Calculated properties

At the PBEsol level, the (010) surface of Al6As2PSb3 (space group Cm) (18.7 Å film) shows a valence band maximum below the vacuum level of 4.83 eV.